Within HSE06 ΔSCF on r2SCAN geometries, an O atom (neighbours Ga at 1.84 Å (which has 4 O), In at 2.18 Å (6 O), In at 2.20 Å (5 O); 2.19 Å from the defect) at an O vacancy (charge +2; the missing O was bonded to 2 In and 1 Ga; nearest metals In at 2.0 Å, In at 2.1 Å, Ga at 2.4 Å, In at 2.9 Å and Ga at 3.4 Å) in a-InGaO (In:Ga = 2:1) (remark: not checked against measurements; a learned potential made the glass; includes a lasting rearrangement of the glass; without the cell's charged background, about 0.2 eV higher per unit of positive charge) is found to have an O 1s BE shift vs. mean O BE of the defect-free film of 0.23 eV.